DFT results

Formula, Space group, System, Functional, Strain energy [meV per atom], Mean in-plane stress σ_∥ (positive = tensile) [GPa]
MgBeZn2Te4, R3m, -0.8% biaxial strain in the (10-10) plane, r2SCAN, 1.035, -0.740